| Crystal | Symmetry | Functional | Frequency of the lowest Γ-point optical mode (negative values denote imaginary frequencies) [cm^-1] |
|---|---|---|---|
| monoclinic InB3As2SbP | Pm | PET-MAD-S 1.6 (machine-learned potential) | 63.52 |